1. NiPd3S4 (P42/m), holes: HSE06+SOC absolute Seebeck coefficient S(T = 600 K) at doping level N = 1e+18 cm⁻³ 646 μV/K, absolute Seebeck coefficient S(T = 600 K) at doping level N = 1e+19 cm⁻³ 449 μV/K, absolute Seebeck coefficient S(T = 600 K) at doping level N = 1e+20 cm⁻³ 263 μV/K, absolute Seebeck coefficient S(T = 600 K) at doping level N = 1e+21 cm⁻³ 132 μV/K
2. Cu3GeO2(PO4)2 (P21/m), at 300 K: r²SCAN lattice thermal conductivity along the a axis within a single 100 nm grain 2.4 W/(m K), κL along b in a single 100 nm grain 2.4 W/(m K), lattice thermal conductivity along the c axis within a single 100 nm grain 1.8 W/(m K)
3. MgZr2Co2 (Immm): r²SCAN+SOC orbital moment of Zr for c-axis magnetisation -0.004 Bohr magnetons, orbital moment of Co for c-axis magnetisation 0.052 Bohr magnetons
4. Cu2CdSnTe2S2 (Fmm2), holes: HSE06+SOC absolute Seebeck coefficient S(T = 600 K) at doping level N = 1e+18 cm⁻³ 523 μV/K, absolute Seebeck coefficient S(T = 600 K) at doping level N = 1e+19 cm⁻³ 360 μV/K, absolute Seebeck coefficient S(T = 600 K) at doping level N = 1e+20 cm⁻³ 195 μV/K, absolute Seebeck coefficient S(T = 600 K) at doping level N = 1e+21 cm⁻³ 96 μV/K